Ca2Ga2O2Se3 (space group Pnma, #62) by r2SCAN meta-GGA => volume 24.0 Å³/atom